an N dangling bond (backed by two Si) near the interface of Si3N4 on the polar faces of GaN, 2.4 Å into the amorphous Si3N4 from interface 2, the N face, (000-1), of GaN against Si3N4, total charge 0, reaction: N-H + H′2 → N-H′ + HH′ by r2SCAN (remark: one path at one site in one model; an end point may not be fully relaxed; not checked against measurements) -> E_FS relative to isolated neutral passivated site + H2(g) 0.37 eV
a Si dangling bond (backed by two Si and one O) near the interface of HfO2 on Si(001), 0.6 Å into the Si from interface 2, the lower (001) face of Si against HfO2, total charge 0, reaction: Si-H + H′2 → Si-H′ + HH′ by HSE06 (remark: one path at one site in one model; the products have a lower arrangement; this method missed its lab check) -> E_FS relative to isolated neutral passivated site + H2(g) 0.82 eV